Calculated properties

r2SCAN with HSE06 band edges gives the YB$_{2}$/BAs(001) interface (remark: this method failed its lab check) an n-type SBH of 1.30 eV and a p-type SBH of 0.46 eV.